## La3NiSi3 (space group Imm2), (010) surface, 4.3 Å film
r2SCAN results
mean distance to the nearest neighbour: 2.616 Å
distance between the film's outermost nuclei: 3.513 Å
shortest distance between two atoms: 2.354 Å

## MgPd₅Al₄(110) (space group P4/mmm), 6.4 Å thin film
r2SCAN results
mean distance to the nearest neighbour: 2.577 Å
distance between the film's outermost nuclei: 4.494 Å
shortest distance between two atoms: 2.457 Å

## Ag₃Al₇, film, in (110) orientation,, ~12 Å slab cut parallel to {551} of the cubic parent structure, with In occupying the outermost Al sites
PBEsol results
mean distance to the nearest neighbour: 2.745 Å
height between the outermost atoms: 11.53 Å
distance from a replaced site to the nearest atom of the rest of the film: 2.924 Å

## Ti₂InN MAX phase(101̄0), 10.6 Å thin film
r2SCAN results
mean distance to the nearest neighbour: 2.273 Å
distance between the film's outermost nuclei: 10.27 Å
shortest distance between two atoms: 1.995 Å